Simulation summary

With RPBE//rev-vdW-DF2, we obtain for Mo(HBr)(NH)Br2/β-Mo2N(001) (mixed Mo/N termination) (remark: the same calculation in rev-vdW-DF2 missed its lab check; some starts fell apart, so it may be short-lived) a formation energy (against Mo(s), HBr(g), NH3(g) and H2(g)) of -1.95 eV.
With r²SCAN, we obtain for a single N-for-O substitution in an amorphous InGaZnO4 model obtained by cooling at 3 K ps⁻¹ (O site, original bond lengths 1.85 Å (Ga) and 2.03, 2.07, 2.09 Å (Zn), Fermi energy at the CBM, relative to ½N2 and ½O2) (remark: a learned potential made the glass; not checked against measurements, and a related check on crystals missed; a single hole may be bound too weakly; one site in one model; includes a lasting rearrangement of the glass) a formation energy (charge 0) of 4.61 eV.
Calculations on interstitial O in amorphous In-Ga-Zn-O with an In:Ga:Zn atomic ratio of 2:3:1 (site forming a peroxide in charge state 0, one O bonded to Ga (1.94 Å) and In (2.12 Å), the other to Ga (2.00 Å) and In (2.61 Å), Fermi level at the CBM, relative to ½O2) with HISS (remark: a learned potential made the glass; not checked against measurements, and a related check on crystals missed; a single hole may be bound too weakly; one site in one model; includes a lasting rearrangement of the glass) yield a formation energy (charge -1) of -0.30 eV.
Calculations on an O vacancy in amorphous In-Ga-Zn oxide (In:Ga:Zn = 2:1:3) (mean over 4 sites with 3 In + 1 Zn around the O site, Fermi level at the conduction band minimum, against ½O2) with HSE06 (remark: a learned potential made the glass; not checked against measurements) yield a formation energy (charge +2) of 3.08 eV.